Calculated properties

Compound  Space group  Case  Functional  Remark  Result
cubic yttrium(III) oxide  Ia-3  H_i-V_O, charge -1, C1 symmetry, local vibrational mode: the 2nd highest of 3  PBEsol at r2SCAN's lattice  -  ω_harm 1070 cm⁻¹
β-gallia  -  Cl_O-Be_Ga, charge +1, spin 1/2, on the Ga site with 4 O at a mean 1.84 Å and the O site with 3 Ga at a mean 1.91 Å, about C1 symmetry, nucleus: Ga with 4 O at 1.82 to 1.88 Å, 3.27 Å from the atom with the most spin  r2SCAN on HSE06 geometries  the isotropic part lacks core polarization; in a test radical the isotropic part was over 25% off the all-electron value  ⁶⁹Ga isotropic hyperfine coupling -40.6 MHz; dipolar hyperfine coupling T(⁶⁹Ga) (A∥ = A_iso + 2T) 0.74 MHz
single Fe adatom at a square-microfacet (A-type) step on the Ag(111) surface  -  -  transition-state theory on r2SCAN+rVV10  this method missed its lab check on barriers  single-path rate of adatom descent at the step via the hopping mechanism at 25 °C 890 s⁻¹; single-path rate of adatom descent at the step via the hopping mechanism at 100 °C 72000 s⁻¹; single-path rate of adatom descent at the step via the hopping mechanism at 250 °C 1.1e+07 s⁻¹; single-path rate of adatom descent at the step via the hopping mechanism at 400 °C 1.7e+08 s⁻¹
the reaction NiCp(NO)* → Ni(cyclo[CCHCHCHCH])(NO)* + H* on Al/Ni-terminated NiAl(110) precovered with 12.8 Al per nm²  -  0.94 nm² cell  rev-vdW-DF2  this method missed its lab check on clean surfaces' barriers; the surface itself rearranges; the barrier may be too low, as DFT didn't follow the whole path  activation barrier relative to the adsorbed reactant 1.63 eV; transition-state energy referenced to the vapour-phase reactant -1.67 eV
iridium monosilicide (IrSi)  Pnma  -  r2SCAN meta-GGA  -  K_0 242 GPa
gas-phase reaction of CuI with H2O giving the oxidative-addition product CuH(OH)I  -  -  CCSD(T)//ωB97X-D3(BJ)  the same calculation in ωB97M-V missed its lab check on transition metals' reaction enthalpies; a large T1 diagnostic; a species has a lower, rearranged form; a species is a high-lying triplet, not what would really form  Δ_rH(298 K) 251.0 kJ/mol
SiO2 on (11-20) 4H-SiC  -  Si atom (bonded to 4 C at 1.87 to 1.95 Å; 3.0 Å from the defect's centre; 3.8 Å into the 4H-SiC from the interface) at a Si vacancy (charge -1; spin moment 1 μB; 2.2 Å into the 4H-SiC from the interface) in a stack  r2SCAN ΔSCF on HSE06 geometries  atoms' shifts narrowly missed their lab check; one small model of the interface; the mean of any spin-split line; includes a wider rearrangement of the stack; atoms move off their sites; the frozen core made Si's shifts 12% too large in test molecules  shift in the silicon 2p core-electron binding energy from its mean inside the pristine 4H-SiC -0.34 eV
loss of CO from Cr(CO)5(NH3) to give Cr(CO)4(NH3) in the gas phase  -  -  ωB97M-V//ωB97X-D3(BJ)  not checked against measurements  BDE at 0 K 1.40 eV
the aqueous equilibrium [Pd(C5H7O2)(H2O)2]⁺ ⇌ [Pd(C5H7O2)(OH)(H2O)] + H⁺  -  ligand, in any protonation state: acetylacetonate  ωB97M-V/SMD//B3LYP-D4 with 12 explicit outer waters plus a DLPNO-CCSD(T) correction found without them  the same calculation in ωB97M-V/SMD missed its lab check; the method's mean absolute error on like measurements is 1.9 log units  −log₁₀ K_a (T = 25 °C) 7.3
antimony tritelluride (Sb2Te3)  -  primary Te recoil, tetradymite structure, bonded to 3 Sb, 140-atom cell at 0 K, at r2SCAN+rVV10's lattice, kicked along [0.93 -1 0.07 -0.01], 36° from pointing at a bonded neighbour, on a line that passes 1.8 Å from the Sb atom 2.4 Å ahead  r2SCAN molecular dynamics  -  maximum kinetic energy of any atom other than the PKA at a recoil energy of 6.91 eV 1.5 eV; maximum kinetic energy of any atom other than the PKA at a recoil energy of 7.57 eV 1.7 eV; maximum kinetic energy of any atom other than the PKA at a recoil energy of 8.29 eV 1.8 eV
interstitial H in amorphous In-W-O with an In/W atomic ratio of 5/1  -  charge +1, as a hydroxyl whose O is bonded to In at 2.14 Å, In at 2.27 Å, In at 2.30 Å, with the next O 1.98 Å from H  r2SCAN meta-GGA  a learned potential made the glass; this method's wavenumbers just missed their lab check  ν_O-H (harmonic) 3544 cm⁻¹; oxygen–hydrogen bond length 0.975 Å; Bader charge on H 0.61 e
reaction Rh(hfac)(CO)2* + H* → Rh(CO)2* + Hhfac* on Rh(111) precovered with 7.6 H per nm²  -  1.57 nm² cell, Hhfac: hexafluoroacetylacetone (enol), hfac: hexafluoroacetylacetonate  harmonic transition-state theory on optB88-vdW//rev-vdW-DF2  the same calculation in rev-vdW-DF2 missed its lab check on clean surfaces' barriers; the barrier may be too low, as DFT didn't follow the whole path; DFT didn't follow the whole path; may be too fast, as any rise to the separated fragments isn't counted  log10 k_fwd (s⁻¹ per site, unit coverages) at 200 °C 1.5; log10 k_fwd (s⁻¹ per site, unit coverages) at 300 °C 3.7; log10 k_fwd (s⁻¹ per site, unit coverages) at 400 °C 5.2
the gas-phase oxidative addition RuCl2(CO)2 + H2O → RuH(OH)Cl2(CO)2  -  -  ωB97X-D3(BJ)  -  O···H distance for the cleaved bond in the product 2.39 Å; Mayer bond order of the broken O-H bond in the product 0.05; r_Ru–O (new bond, product geometry) 1.86 Å; Ru-O Mayer BO (bond formed, product) 1.07; r_Ru–H (new bond, product geometry) 1.56 Å; Ru-H Mayer BO (bond formed, product) 0.84
TiSi2  P6222  C40 structure  r2SCAN meta-GGA  -  q_Bader(Si) on the Si site with 5 Si and 5 Ti nearest neighbours -0.61 e; QTAIM atomic charge of Ti surrounded by 10 Si 1.23 e
ordered Hf0.5Zr0.5O2  Pc  Rh_Hf, net spin 1 μB at charge 0 and 0 μB at charge -1  r2SCAN meta-GGA  the host also self-traps holes; from an extrapolated curve; such barriers missed their lab check, and real ones can be far lower  classical hole-capture energy barrier from the crossing of the configuration-coordinate curves, initial charge -1 0.13 eV
gaseous SiCl2(hmds)  -  name: (bis(trimethylsilyl)amido)dichlorosilicon  ωB97M-V//ωB97X-D3(BJ)  not checked against measurements  adiabatic electron affinity (AEA) 2.47 eV
ZrCl2 at Al-terminated ZrAl3(110) (D0₂₃ phase)  -  -  r2SCAN+rVV10//rev-vdW-DF2  the same calculation in rev-vdW-DF2 missed its lab check  formation energy E_f with respect to solid zirconium and gaseous HCl and H2 -4.27 eV
In2O3(111) (bixbyite, clean surface)  -  O atom (bonded to Mo) of intact adsorbed MoO2Cl2, coverage 0.56 per nm²  r2SCAN on r2SCAN+rVV10 geometries  at best metastable, as a reacted form is lower  net Bader charge of the oxygen atom in the ground state -0.72 e
monoclinic hafnium dioxide  P2_1/c  W_Hf-Sn_Hf, charge -1, spin 1/2, about C1 symmetry, nucleus: Hf with 7 O at 2.05 to 2.24 Å, 3.4 Å from the atom with the most spin  DD-PBE0 on HSE06 geometries  hardly checked against measurements for such a metal; this charge is never the stable one; may be spin-contaminated; the isotropic part lacks core polarization  A_iso(¹⁷⁷Hf) 16.1 MHz; dipolar ¹⁷⁷Hf hyperfine coupling constant T (A∥ = a_iso + 2T) 0.50 MHz
the aqueous cleavage of the B-O bond of B(OH)2-OSi(OH)3 (a cluster model of borosilicate glass) by OH⁻  -  2 further explicit waters, etchant at 1 mol/L, associative path  ωB97M-V/C-PCM//B3LYP-D4  this method missed its lab check; the change with temperature is unreliable  per-bond log10 TST rate (rate in s⁻¹) for 1 M etchant at T = 80 °C 4.8
attack of aqueous OH⁻, accompanied by N(CH3)4⁺, that breaks the Ge–Ge bond of the Ge cluster model GeH(GeH3)(OH)-GeH3  -  3 further explicit waters, etchant at 1 mol/L, its parts already together, associative path  r2SCAN-D4/SMD//B3LYP-D4  this method missed its lab check; the vibrations don't confirm a saddle  ΔG‡ of TS2 (Ge–Ge scission, 25 °C) measured from the separated reactants 67.3 kJ/mol
ordered In0.25Al0.75P  P-43m  Sb_P, an ordered alloy  r2SCAN with HSE06 band edges  -  most positive stable charge state 1 e; lowest stable defect charge state 0.00 e
O vacancy near the interface of HfO2/SiO2 on Si(001) (model 2)  -  2.8 Å into the amorphous SiO2 from interface 3, the second interface of SiO2 with HfO2, at a site bonded to 2 Si  HSE06 hybrid DFT  one site in one model; the carrier is trapped on other atoms nearby; its rebonding leaves an atom further out short of a bond; the defect moves or rebonds away from this site; not converged with the cell's size; this method missed its lab check  effective U for charge state +1 -2.55 eV
ordered Sc0.125Al0.875N  Cm  substitutional vanadium on the Sc site, an ordered alloy  HSE06 hybrid DFT  -  d_min(V–N), q = -1 2.02 Å; off-center displacement of V (charge state -1) 0.07 Å